Simulation summary

At the DFT (LDA) level, the orthorhombic Cu2GeSeTe2 (100) surface (Imm2) (film 8.5 angstroms in thickness) (remark: doubtful) shows a density of states within about 0.2 eV of the Fermi level of 0.369 states/eV per atom.